{"formula": "bare Cu(100)", "case": "Cl atom (bonded to 4 Cu of the surface) of reacted SiH2Cl2 (split into ClH2Si (on Cu) and Cl (on Cu)), coverage 0.99 per nm²", "xc": "r2SCAN on r2SCAN+rVV10 geometries", "remark": "other products may be lower", "ground-state QTAIM charge of Cl [e]": -0.57, "q_Bader(Cl) with the core hole (hole charge included) [e]": -0.05, "Bader electrons gained by the adsorbate upon core-hole creation (overestimates the charge transfer)": 0.55}
{"formula": "interstitial Si near the interface of SiO2 on Si(001) (model 3)", "case": "0.2 Å deep in a-SiO₂ from interface 1, coordination 2 O + 2 Si (q = +2), 1 O + 2 Si (q = 0)", "xc": "TASK", "remark": "one site in one model; one charge is only metastable; the defect moves or rebonds away from this site; its depth differs with its charge; the same calculation in HSE06 missed its lab check", "E_t − E_v (+2/+1), Si [eV]": -1.17, "E_t − E_v (+1/0), Si [eV]": -0.01}
{"formula": "atomic Ge incorporated interstitially in a-C:H ([H] = 36 at.%)", "case": "total cell charge +1, mean over cells of the lowest-energy site", "xc": "r2SCAN meta-GGA", "remark": "this method missed its lab check; the glass is a bond-switching model; charge or spin leaves the guest in some cells", "distance between Ge and the closest atom [Å]": 1.89}
{"formula": "amorphous 1:1:2 indium-gallium-zinc oxide", "case": "O atom (bonded to 1 In and 3 Zn at 2.01 to 2.13 Å), non-defective cell, melt-quench realization 7", "xc": "LAK on r2SCAN geometries", "remark": "such values missed their lab check; a learned potential made the glass", "¹⁷O quadrupole coupling C_Q (eQV_zz/h) [MHz]": -1.78}